Calculations on the carbon–phosphorus complex (C_P–P_In) in indium phosphide (InP) (defect charge +1, point group C3v) with RPBE at r2SCAN's lattice (remark: further local modes may be missing) yield a C–P bond length at the defect (64-site supercell, single k-point) of 1.800 Å.